Calculations on Hf3CN2 [Fmmm] with r2SCAN yield a volume per atom of 12 Å³ per atom.
With PET-OMat-S (machine-learned potential), we obtain for AgAuPdSn [#6] a volume per atom of 18 Å³ per atom.